Calculations on an H atom (neighbours In at 1.80 Å (which has 5 O), In at 1.96 Å (5 O); nearest O at 2.47 and 2.48 Å) at an O vacancy with one H 3.5 Å away (charge -1; as H on metal; the missing O was bonded to 2 In and 1 Zn; the metals nearest to the vacant site are In at 1.6 Å, Zn at 1.7 Å, Zn at 1.8 Å, In at 3.6 Å and Zn at 4.0 Å) in amorphous In-Ga-Zn oxide (In:Ga:Zn = 2:1:2) with HSE06 on r²SCAN geometries (remark: such values missed their lab check, which had only other elements; a learned potential made the glass; metals trap two of the electrons, and in HSE06 such forms are almost never as stable as charge +1) yield a ²H quadrupole coupling constant C_Q of 0.079 MHz and an EFG asymmetry parameter η of 0.03.

Calculations on an H atom (neighbours Ga at 1.61 Å (which has 3 O); nearest O at 2.71 and 2.76 Å) at an O vacancy holding one H (charge -1; as H on metal; the missing O was bonded to 3 Ga; nearest metals Ga at 1.9 Å, Ga at 2.1 Å, Ga at 2.4 Å, Ga at 2.7 Å and Ga at 3.4 Å) in amorphous In-Ga oxide (In:Ga = 1:2) with LAK on r²SCAN geometries (remark: such values missed their lab check, which had only other elements; a learned potential made the glass; it may ionize in a larger cell; metals trap two of the electrons, and in HSE06 such forms are almost never as stable as charge +1) yield a ²H quadrupole coupling constant C_Q of 0.066 MHz and an EFG asymmetry parameter η of 0.12.

Calculations on an H atom (of a hydroxyl; nearest O at 1.025 and 1.49 Å; its O has Zn at 1.94 Å (which has 4 O), In at 2.02 Å (4 O)) at an O vacancy holding two H (charge +2; as one H on metal and a hydroxyl; the missing O was bonded to 2 In and 2 Zn; nearest metals Zn at 1.9 Å, Zn at 1.9 Å, In at 2.6 Å, In at 2.9 Å and Zn at 3.3 Å) in amorphous In-Zn oxide (In:Zn = 1:5) with DFT-r2SCAN (remark: such values missed their lab check, which had only other elements; a learned potential made the glass) yield a ²H quadrupole coupling constant C_Q of 0.143 MHz and an EFG asymmetry parameter η of 0.20.

Calculations on an H atom (neighbours Zn at 1.82 Å (which has 4 O), In at 1.93 Å (4 O); nearest O at 2.53 and 2.54 Å) at an O vacancy with one H 2.2 Å away (charge -1; as H on metal; the missing O was bonded to 1 In, 1 Ga and 2 Zn; the metals nearest to the vacant site are Ga at 1.7 Å, Zn at 1.8 Å, Zn at 2.3 Å, In at 2.4 Å and Zn at 2.9 Å) in amorphous InGaZnO4 generated with a cooling rate of 3 K/ps with LAK on r²SCAN geometries (remark: such values missed their lab check, which had only other elements; a learned potential made the glass; metals trap two of the electrons, and in HSE06 such forms are almost never as stable as charge +1) yield a ²H quadrupole coupling constant C_Q of -0.031 MHz and an EFG asymmetry parameter η of 0.83.

Calculations on an H atom (neighbours Ga at 1.60 Å (which has 3 O), Zn at 1.82 Å (4 O); nearest O at 2.62 and 2.63 Å) at an O vacancy holding two H (charge 0; as two H on metals; the missing O was bonded to 2 Ga and 1 Zn; nearest metals Ga at 1.7 Å, Ga at 1.9 Å, Zn at 2.0 Å, Zn at 3.0 Å and Ga at 3.1 Å) in amorphous GaZnO_x (Ga/Zn = 2/1) with HSE06 on r²SCAN geometries (remark: such values missed their lab check, which had only other elements; a learned potential made the glass) yield a ²H quadrupole coupling constant C_Q of 0.076 MHz and an EFG asymmetry parameter η of 0.30.

With DFT-r2SCAN, we obtain for an H atom (of a hydroxyl; nearest O at 0.984 and 1.82 Å; its O has Zn at 1.96 Å (which has 4 O), Zn at 2.06 Å (4 O), In at 2.22 Å (6 O)) at interstitial H (charge +1; as a hydroxyl; nearest metals Zn at 2.4 Å, Zn at 2.4 Å, In at 2.7 Å, In at 2.9 Å and Ga at 3.0 Å) in amorphous In-Ga-Zn oxide (In:Ga:Zn = 3:1:1) (remark: such values missed their lab check, which had only other elements; a learned potential made the glass) a ²H quadrupole coupling constant C_Q of 0.235 MHz and an EFG asymmetry parameter η of 0.06.

Calculations on an H atom (of a hydroxyl; nearest O at 0.986 and 1.79 Å; its O has Ga at 1.94 Å (which has 4 O), Zn at 2.03 Å (4 O), Zn at 2.28 Å (5 O)) at interstitial H (charge -1; as a hydroxyl; nearest metals Zn at 2.4 Å, Ga at 2.4 Å, Zn at 2.4 Å, Zn at 2.7 Å and Ga at 3.1 Å) in amorphous In-Ga-Zn oxide (In:Ga:Zn = 2:1:3) with HSE06 on r²SCAN geometries (remark: such values missed their lab check, which had only other elements; a learned potential made the glass; it may ionize in a larger cell; metals trap two of the electrons, and in HSE06 such forms are almost never as stable as charge +1) yield a ²H quadrupole coupling constant C_Q of 0.228 MHz and an EFG asymmetry parameter η of 0.04.

Calculations on an H atom (of a hydroxyl; nearest O at 0.994 and 1.71 Å; its O has In at 2.11 Å (which has 5 O), In at 2.28 Å (6 O)) at interstitial H (charge +1; as a hydroxyl; nearest metals Zn at 2.5 Å, In at 2.6 Å, In at 2.6 Å, Zn at 2.7 Å and In at 2.8 Å) in amorphous In-Zn oxide (In:Zn = 2:1) with HSE06 on r²SCAN geometries (remark: such values missed their lab check, which had only other elements; a learned potential made the glass) yield a ²H quadrupole coupling constant C_Q of 0.205 MHz and an EFG asymmetry parameter η of 0.06.

With DFT-r2SCAN, we obtain for an H atom (of a hydroxyl; nearest O at 0.969 and 2.51 Å; its O has Zn at 2.07 Å (which has 5 O), In at 2.25 Å (6 O), In at 2.31 Å (6 O)) at interstitial H (charge -1; as a hydroxyl; nearest metals Zn at 2.4 Å, In at 2.5 Å, Zn at 2.7 Å, In at 2.8 Å and In at 3.0 Å) in a-In–Ga–Zn–O with cation ratio In:Ga:Zn = 4:1:1 (remark: such values missed their lab check, which had only other elements; a learned potential made the glass; it may ionize in a larger cell; metals trap two of the electrons, and in HSE06 such forms are almost never as stable as charge +1) a ²H quadrupole coupling constant C_Q of 0.286 MHz and an EFG asymmetry parameter η of 0.01.

With HSE06 on r²SCAN geometries, we obtain for an H atom (neighbours Zn at 1.78 Å (which has 3 O), Zn at 1.79 Å (3 O), Zn at 1.92 Å (3 O); nearest O at 2.92 and 2.93 Å) at an O vacancy holding two H (charge 0; as two H on metals; the missing O was bonded to 4 Zn; nearest metals Zn at 1.6 Å, Zn at 2.1 Å, Zn at 2.1 Å, Zn at 2.7 Å and Zn at 3.5 Å) in amorphous GaZnO_x (Ga/Zn = 1/5) (remark: such values missed their lab check, which had only other elements; a learned potential made the glass; includes a lasting rearrangement of the glass) a ²H quadrupole coupling constant C_Q of -0.042 MHz and an EFG asymmetry parameter η of 0.67.

Calculations on an H atom (neighbours Ga at 1.67 Å (which has 3 O), Ga at 1.69 Å (3 O); nearest O at 2.78 and 2.79 Å) at an O vacancy holding one H (charge +1; as H on metal; the missing O was bonded to 3 Ga; nearest metals Ga at 1.7 Å, Ga at 1.8 Å, Ga at 2.6 Å, Ga at 3.3 Å and Ga at 3.4 Å) in amorphous GaZnO_x (Ga/Zn = 5/1) with HSE06 on r²SCAN geometries (remark: such values missed their lab check, which had only other elements; a learned potential made the glass; includes a lasting rearrangement of the glass) yield a ²H quadrupole coupling constant C_Q of 0.083 MHz and an EFG asymmetry parameter η of 0.28.

With DFT-r2SCAN, we obtain for an H atom (neighbours Zn at 1.67 Å (which has 3 O), Zn at 1.70 Å (3 O); nearest O at 2.61 and 2.81 Å) at an O vacancy holding one H (charge +1; as H on metal; the missing O was bonded to 1 In and 3 Zn; nearest metals Zn at 1.9 Å, Zn at 2.0 Å, In at 2.3 Å, Zn at 2.6 Å and Zn at 3.4 Å) in amorphous InZnO_x (In/Zn = 1/2) (remark: such values missed their lab check, which had only other elements; a learned potential made the glass) a ²H quadrupole coupling constant C_Q of 0.057 MHz and an EFG asymmetry parameter η of 0.39.

Calculations on an H atom (of a hydroxyl; nearest O at 0.998 and 1.79 Å; its O has In at 2.12 Å (which has 6 O), In at 2.17 Å (6 O), In at 2.34 Å (6 O)) at interstitial H (charge +1; as a hydroxyl; nearest metals In at 2.4 Å, In at 2.4 Å, In at 2.7 Å, Ga at 2.7 Å and Ga at 2.9 Å) in amorphous In-Ga oxide (In:Ga = 2:1) with DFT-r2SCAN (remark: such values missed their lab check, which had only other elements; a learned potential made the glass) yield a ²H quadrupole coupling constant C_Q of 0.199 MHz and an EFG asymmetry parameter η of 0.08.

With LAK on r²SCAN geometries, we obtain for an H atom (neighbours In at 1.74 Å (which has 4 O); nearest O at 2.74 and 2.76 Å) at an O vacancy holding one H (charge -1; as H on metal; the missing O was bonded to 4 In; nearest metals In at 2.0 Å, In at 2.0 Å, In at 2.5 Å, In at 2.5 Å and Zn at 3.4 Å) in a-In–Ga–Zn–O with cation ratio In:Ga:Zn = 10:1:1 (remark: such values missed their lab check, which had only other elements; a learned potential made the glass; it may ionize in a larger cell; metals trap two of the electrons, and in HSE06 such forms are almost never as stable as charge +1) a ²H quadrupole coupling constant C_Q of 0.060 MHz and an EFG asymmetry parameter η of 0.07.

With DFT-r2SCAN, we obtain for an H atom (neighbours In at 1.71 Å (which has 4 O), Zn at 2.05 Å (4 O); nearest O at 2.31 and 2.39 Å) at an O vacancy with one H 3.3 Å away (charge -1; as H on metal; the missing O was bonded to 2 In and 2 Zn; the metals nearest to the vacant site are In at 1.6 Å, Zn at 1.8 Å, Zn at 2.0 Å, Zn at 2.3 Å and Zn at 3.6 Å) in amorphous In-Ga-Zn oxide (In:Ga:Zn = 5:1:6) (remark: such values missed their lab check, which had only other elements; a learned potential made the glass; it may ionize in a larger cell; metals trap two of the electrons, and in HSE06 such forms are almost never as stable as charge +1) a ²H quadrupole coupling constant C_Q of 0.076 MHz and an EFG asymmetry parameter η of 0.02.

With HSE06 on r²SCAN geometries, we obtain for an H atom (neighbours In at 1.78 Å (which has 5 O), In at 2.17 Å (5 O); nearest O at 2.21 and 2.50 Å) at interstitial H (charge -1; as H on metal; nearest metals In at 1.8 Å, In at 2.2 Å, Zn at 2.8 Å, In at 3.2 Å and Ga at 3.4 Å) in a-In–Ga–Zn–O with cation ratio In:Ga:Zn = 3:2:1 (remark: such values missed their lab check, which had only other elements; a learned potential made the glass; usually not the lowest form at this charge) a ²H quadrupole coupling constant C_Q of 0.050 MHz and an EFG asymmetry parameter η of 0.36.